Computed values

InGaZnO4 in a low-density amorphous state at 5.24 g/cm³, O vacancy holding one H (charge 0; as H on metal; the missing O was bonded to 1 In, 1 Ga and 1 Zn; nearest metals Zn at 1.9 Å, In at 2.3 Å, Ga at 3.2 Å, In at 3.7 Å and In at 3.8 Å) by DFT (r2SCAN) (remark: not checked against measurements; a learned potential made the glass; it may ionize in a larger cell; this form is never the stable one in HSE06) -> In, Ga and H hyperfine-induced ESR width (SD of the full spectrum about its centre) 320.6 mT, RMS field spread σB of the whole In, Ga and H EPR hyperfine pattern about its center of gravity (largest single-nucleus contribution excluded) 107.8 mT, fractional spin participation ratio in a supercell of approximately 170 atoms 0.129